Computed values

When an O atom (bonded to 2 In, 1 Ga and 1 Zn; 3.23 Å from the defect) at an O vacancy holding two H (charge +2; as one H on metal and a hydroxyl; the missing O was bonded to 1 In and 2 Ga; nearest metals Ga at 1.9 Å, Ga at 2.1 Å, In at 2.3 Å, Zn at 2.9 Å and Zn at 3.1 Å) in glassy InGaZnO4 is calculated with HSE06 on r2SCAN geometries (remark: such values missed their lab check; a learned potential made the glass; includes a lasting rearrangement of the glass), the quadrupole coupling C_Q of ¹⁷O is 5.28 MHz. When an O atom (bonded to 2 In and 1 Ga at 1.79 to 2.07 Å) in amorphous InGaZnO_x (In/Ga/Zn molar ratio 2/2/1) (pristine structure from quench run 1) is calculated with LAK on r2SCAN geometries (remark: such values missed their lab check; a learned potential made the glass), the quadrupole coupling C_Q of ¹⁷O is 4.99 MHz.